Crystal; Space group; Theory; Result
nickel hydrogencyanamide; #58; DFT (r2SCAN); magnetic polarization J 0.26 T
LaNi4Cu; #65; DFT (r2SCAN); "magnetic polarization J 0.084 T; spin polarization at EF -30 %"
Zr6MoCo5; Cmmm; DFT (r2SCAN); "magnetic polarization J 0.22 T; spin polarization at EF 51 %"
SrCu3Ru4O12; #204; DFT (r2SCAN); "magnetic polarization J 0.28 T; spin polarization at EF -100 %"
EuGa2As2O7; #155; DFT (r2SCAN); magnetic polarization J 0.42 T
BaPaBr6; C2/m; r²SCAN+rVV10; magnetic polarization J 0.038 T
NiMn5(PO4)6; #146; r²SCAN+U; magnetic polarization J 0.30 T
Ca2EuI6; #12; r²SCAN+rVV10; magnetic polarization J 0.22 T